Ga substituting for In in NbVInC (P-3m1) (12.5% Ga) was studied in OFR2, where its mean density of states in a window of roughly ±0.4 eV centred on E<sub>F</sub> equals 0.580 states/eV per atom.
Within HISS, NiPt<sub>2</sub>Pd<sub>3</sub>Ge<sub>3</sub> (Pm, No. 6) is found to have a mean density of states in a window of roughly ±0.4 eV centred on E<sub>F</sub> of 0.174 states/eV per atom.
Nb<sub>2</sub>ZrHfN<sub>4</sub> (P-6m2, No. 187) was studied in r2SCAN+D3(BJ)+SOC, where its mean density of states in a window of roughly ±0.4 eV centred on E<sub>F</sub> equals 0.362 states/eV per atom.
Within DFT-PBEsol, a neutral Y vacancy (5-fold site) in Y8GeSe3S3 (R-3m) (30-atom cell) is found to have a mean density of states in a window of roughly ±0.4 eV centred on E<sub>F</sub> of 0.420 states/eV per atom.